## amorphous HfO2 surface at a coverage of 6.7 F atoms per nm², surface Hf atom (bonded to 5 F and 2 O; 1.7 Å below the adsorbate-free surface's top heavy atom) beside reacted XeF2 (split into Xe (with no bond to the surface) and 2 × F (on Hf)), θ = 0.84 nm⁻²
HSE06 ΔSCF on r²SCAN+rVV10 geometries results
remark: its lab check passed, but had no case like this; one small patch, and a learned potential made the glass; the surface is metastable, as it has a lower form; other products may be lower; less sure for a transition metal in a compound
XPS chemical shift of Hf 4f7/2 from the substrate component: 2.24 eV